{"compound": "pristine α-Al₂O₃(11̄02)", "system": "ordered monolayer of the phosphonic acid C18H39O3P (R-PO(OH)2 → RPO3H* + H*, R = octadecyl, H* on a surface anion), 4.11 molecules per nm², 1 per cell", "method": "rev-vdW-DF2", "remark": "this kind of calculation missed its lab check", "height of the monolayer's topmost atom above that of the uncoated surface, excluding hydrogen atoms [angstrom]": 18.8}
{"compound": "aminated monoclinic HfO2(001), with 3.8 bridging NH2 and 3.8 bridging OH per nm²", "system": "band of the Mo-O stretch of O bonded to Mo (one mode per cell) at the reacting site after the step N-H* + MoO2Cl2 → N-MoO2Cl* + HCl, 1.1 nm² cell", "method": "rev-vdW-DF2", "remark": "not checked against measurements; the product may have lower forms", "integrated IR absorption intensity per cell, polarised along the surface normal [km/mol]": 69}
{"compound": "5-atom Sn cluster on the bare RuO₂(110) surface", "system": "unreacted with the surface", "method": "r²SCAN+rVV10", "remark": "this method missed its lab check; the slab's magnetism may be an artefact", "E(heaped or upright) − E(flat-lying) [eV]": 1.38}
{"compound": "aluminum and phosphorus co-doped tetragonal-phase HfO₂ (P42/nmc), at 9.38% and 9.38% of cation sites, respectively", "system": "stress-free, one quasi-random Hf26Al3P3O64 cell", "method": "HSE06 on r²SCAN+rVV10 geometries", "remark": "the same calculation in r2SCAN+rVV10 missed its lab check; the tetragonal cell is distorted, and is tetragonal only on average", "energy referenced to the monoclinic P2_1/c phase [meV per formula unit]": 29.9}
{"compound": "VSi₂", "space_group": "#180", "system": "Heᵢ migration, at the highest saddle for diffusion along [001], He next to 1 V and 1 Si", "method": "r²SCAN", "closest He-V contact [angstrom]": 1.58, "closest He-Si contact [angstrom]": 1.84, "He offset from the nearest ideal Si position [angstrom]": 1.26, "site-to-site distance d for the He jump [angstrom]": 1.62}
{"compound": "gaseous YOF", "system": "name: fluorooxoyttrium", "method": "binary-encounter-Bethe (BEB) theory on Hartree-Fock orbitals with an ωB97M-V threshold", "remark": "not checked against measurements", "electron-impact total ionization cross section (TICS) at 10 eV [Å²]": 0.105, "electron-impact total ionization cross section (TICS) at 12 eV [Å²]": 0.646, "electron-impact total ionization cross section (TICS) at 15 eV [Å²]": 1.49, "electron-impact total ionization cross section (TICS) at 20 eV [Å²]": 2.98, "electron-impact total ionization cross section (TICS) at 30 eV [Å²]": 4.88, "electron-impact total ionization cross section (TICS) at 50 eV [Å²]": 6.68}
{"compound": "bare (010) face of beta-Ga₂O₃", "system": "Cl atom (in Cl3Hf; bonded to Hf) of reacted HfCl4 (split into Cl3Hf (on Ga and O) and Cl (on Ga)), coverage 0.73 per nm²", "method": "HSE06 ΔSCF on r²SCAN+rVV10 geometries", "remark": "not checked against measurements; the surface is metastable, as it has a lower form; other products may be lower", "Cl 2p3/2 core-level shift (CLS) from the line of Cl bound to Hf in gas-phase HfCl₄ [eV]": -2.43}
{"compound": "GaN", "system": "Zn_{Ga}-Fᵢ associate, charge 0, C1 symmetry, local vibrational mode: the 2nd highest of 2, mainly a stretch of Zn-F, in a phonon gap", "method": "r²SCAN", "remark": "the structure may be metastable in r2SCAN", "fraction of the mode's kinetic energy localized on the defect's F atom": 0.40, "normalized kinetic energy distribution (KED) weight in the mode for a neighboring N atom 1.52 Å away from the defect's F": 0.35, "fraction of the mode's kinetic energy on a Zn atom 1.94 Å from the defect's F atom": 0.18, "inclination to the c axis of the motion of the fluorine atom in the defect [degrees]": 67}
{"compound": "the reaction Si3H8* → SiH3SiH2SiH2* + H* on Si-terminated TaSi2(10-12) precovered with 3.9 N(CH3)2 per nm²", "system": "1.53 nm² cell", "method": "RPBE//rev-vdW-DF2", "remark": "the surface itself rearranges; the layer rearranges into a higher form than its reference, and a lower one may exist; an adsorbed state may be short-lived", "E_a,rev (from separately adsorbed products) [eV]": 1.15}
{"compound": "amorphous Ga-Zn oxide (Ga:Zn = 2:1)", "system": "Ga atom (bonded to 5 O; to 4 O without the defect; 2.49 Å from the defect) at interstitial H (charge -1; as a hydroxyl; nearest metals Ga at 2.5 Å, Zn at 2.6 Å, Ga at 2.7 Å, Zn at 2.7 Å and Zn at 2.9 Å)", "method": "r²SCAN", "remark": "such values missed their lab check; a learned potential made the glass; metals trap two of the electrons; includes a lasting rearrangement of the glass", "C_Q(⁷¹Ga) [MHz]": -16.8, "quadrupolar asymmetry parameter η_Q": 0.49}
{"compound": "O vacancy with 2 N in place of 2 O beside it near the interface of amorphous HfO2 on monolayer MoS2", "system": "1.1 Å into the amorphous HfO2 from interface 1", "method": "HSE06+D3(BJ)", "remark": "one site in one model; involves a charge at which two N have bonded as N2 or its anion; the defect moves or rebonds away from this site; this method missed its lab check", "isotropic N-14 hyperfine coupling constant of the atom with the largest spin density, charge state +3 [MHz]": 17.2}
{"compound": "the aqueous cleavage of the Si-H bond of SiH2(SiH3)-H (a cluster model of silicon) by HF with H3O⁺", "system": "3 further explicit waters, etchant at 1 mol/L, its parts already together, direct path with no adduct", "method": "ωB97M-V/SMD//B3LYP-D4", "remark": "this method missed its lab check", "ΔE‡_elec(gas) contribution to ΔG‡ (25 °C) [kJ mol⁻¹]": 59.1, "continuum solvation correction ΔΔG_solv to the free-energy barrier at 25 °C [kJ mol⁻¹]": -13.3, "zero-point correction to the Gibbs free energy barrier at 25 °C [kJ mol⁻¹]": 4.5, "thermal enthalpy part of the Gibbs energy barrier at 25 °C [kJ mol⁻¹]": -0.2, "entropy term (-TΔS) of the free energy barrier at 25 °C [kJ mol⁻¹]": 49.1}
{"compound": "second intermediate in the aqueous cleavage of the Si-C bond of SiF3-CH2OH (a cluster model of a low-k film, as made or after a plasma) by HF2⁻", "system": "3 further explicit waters, etchant at 1 mol/L, associative path; at this point: adduct", "method": "B3LYP-D4/C-PCM", "Si–C distance to the leaving group [angstrom]": 1.943}
{"compound": "the reaction HCOOH* → HCO* + OH* on Ru(0001) precovered with 1.3 dmbd per nm²", "system": "1.59 nm² cell, dmbd: 2,3-dimethylbutadiene", "method": "RPBE//rev-vdW-DF2", "activation energy from the adsorbed reactant [eV]": 0.57}
{"compound": "alpha-quartz SiO₂", "system": "Mg_{Si}-S_{O} associate, charge +2, C1 symmetry", "method": "HSE06 at r²SCAN's lattice", "average S–O bond length over 2 bonds to the defect S [angstrom]": 1.593}
{"compound": "amorphous In-Ga oxide (In:Ga = 1:2)", "system": "O atom (neighbours Ga at 1.75 Å (which has 3 O), In at 2.15 Å (5 O), In at 2.26 Å (7 O); 2.79 Å from the defect) at an O vacancy (charge +2; the missing O was bonded to 2 Ga; nearest metals Ga at 2.2 Å, Ga at 2.7 Å, Ga at 2.9 Å, In at 3.4 Å and In at 3.5 Å)", "method": "r²SCAN", "remark": "not checked against measurements; a learned potential made the glass; without the cell's charged background, about 0.2 eV higher per unit of positive charge; with the core hole its sign may differ", "O 1s XPS binding energy shift (initial-state approximation) referenced to the mean of all O sites in the defect-free film [eV]": 0.44, "ΔE_B(O 1s, initial state) with respect to the same site in the defect-free cell [eV]": 0.78}
{"compound": "an extra Ag atom in amorphous GeSe", "system": "mean over cells' lowest sites", "method": "r²SCAN+rVV10 on r²SCAN geometries", "remark": "not checked against measurements; a learned potential made the glass; a charge between them is left out, as it didn't stay on the guest", "transition level ε(+1/−1) measured from the VBM [eV]": 0.44}
{"compound": "an O vacancy near the interface of Al2O3 on Ge(001)", "system": "0.6 Å into the amorphous Al2O3 from interface 2, the lower (001) face of Ge against Al2O3, at a site bonded to 1 Al + 2 Ge", "method": "HISS", "remark": "one site in one model; includes a wider rearrangement of the stack; not converged with the cell's size; the same calculation in HSE06 missed its lab check", "U_eff = E(q+1) + E(q−1) − 2E(q) at q = -1 [eV]": -1.42}
{"compound": "polar orthorhombic (Pca21) HfO2 with Ca on 3.12% of the cation sites and Ta on 6.25% of the cation sites", "system": "stress-free, one quasi-random Hf29Ta2CaO64 cell, single domain, axis 1 the long one and 3 along the polarization as counted from fluorite", "method": "HSE", "remark": "not checked against measurements", "second-order elastic constant C11 [GPa]": 364, "second-order elastic constant C22 [GPa]": 412, "second-order elastic constant C33 [GPa]": 404, "second-order elastic constant C23 [GPa]": 131, "second-order elastic constant C13 [GPa]": 103, "second-order elastic constant C12 [GPa]": 139}
{"compound": "elementary step SiBr₃CH₃* → SiBr₂CH₃* + Br* on the Si-terminated (210) surface of HfSi (cell with b < c < a)", "method": "RPBE//rev-vdW-DF2", "remark": "the saddle is mainly another motion than the bond's breaking", "activation energy from the adsorbed reactant [eV]": 0.20, "apparent activation barrier, referenced to the gas-phase reactant [eV]": 0.27}
{"compound": "CdTe", "system": "Sn_{Cd}, in its lowest form at each charge", "method": "r²SCAN", "remark": "not checked against measurements", "transition level ε(+1/0) measured from the VBM [eV]": 0.68, "pressure dependence of the (+1/0) level above E_V, d(E_T − E_V)/dP [meV/GPa]": 21, "pressure coefficient of E_C − ε(+1/0) [meV/GPa]": 59, "lab value": "CdTe (F-43m): defect level below the conduction band 0.85 eV (for Sn, deep donor, Cd site)"}
{"compound": "amorphous 3:2:1 indium-gallium-zinc oxide", "system": "In atom (bonded to 6 O; 3.83 Å from the defect) at an O vacancy holding one H (charge +1; as H on metal; the missing O was bonded to 2 In and 1 Ga; nearest metals In at 1.9 Å, In at 2.1 Å, Ga at 2.7 Å, Ga at 3.1 Å and Ga at 3.4 Å)", "method": "r²SCAN", "remark": "not checked against measurements; a learned potential made the glass; without the cell's charged background, about 0.2 eV higher per unit of positive charge; with the core hole its sign may differ", "In 1s XPS binding energy shift (initial-state approximation) referenced to the mean of all In sites in the defect-free film [eV]": 0.05, "ΔE_B(In 1s, initial state) with respect to the same site in the defect-free cell [eV]": 0.00}
{"compound": "pristine Ir(111)", "system": "band of the antisymmetric Mo-F stretch of F bonded to Mo (the higher in wavenumber of 2 such; one mode per cell) at the reacting site after the step MoF6 → MoF5* + F*, 1.0 nm² cell", "method": "r²SCAN+rVV10", "remark": "the product may have lower forms", "average length of the bonds undergoing the stretching vibration [angstrom]": 1.839, "k_∥ (Cartesian, interatomic, along the bond) [eV/Å²]": 24.9}
{"compound": "h-BN", "space_group": "#194", "system": "C_{B}-Mg_{B} associate, at the measured lattice, charge -1, spin 1/2, about C1 symmetry, nucleus: B with 3 N at 1.40 to 1.49 Å, 2.46 Å from the atom with the most spin", "method": "HSE", "remark": "this charge is never the stable one; in a test radical the isotropic part was over 25% off the all-electron value", "isotropic component of the boron-11 hyperfine interaction [MHz]": 7.74, "axial part b of the boron-11 hyperfine tensor (where A∥ = a + 2b) [MHz]": 7.57}